Crystal & Space group & System & Theory & Density of states within about 0.4 eV of the Fermi level [states/eV per atom] \\
\hline
tetragonal MgTiPd$_{14}$ & P4/mmm & - & r²SCAN & 0.993 \\
monoclinic Cu$_2$HgGeSe$_2$Te$_2$ & C2 & Te-site Cl, 1 of 8 replaced & BEEF-vdW & 0.313 \\